DFT results

1. hydroxylated (001) surface of anatase TiO2 with 4.7 terminal OH groups per nm², surface Ti atom (bonded to 5 O, and to O of the adsorbate; 1.5 Å below the adsorbate-free surface's top heavy atom) beside the adsorbed product of the step O-Ti(OtBu)3* + H2O → O-Ti(OH)(OtBu)2* + tBuOH (earlier: Ti(OtBu)4 binds at O-H and loses OtBu as tBuOH), coverage = 0.78/nm2: r2SCAN+rVV10 (remark: the real surface's full reconstruction is left out; the product may have lower forms) length of the shortest titanium–oxygen bond 1.82 Å, longest Ti–O bond 2.04 Å, bond length between surface Ti and adsorbate O 2.01 Å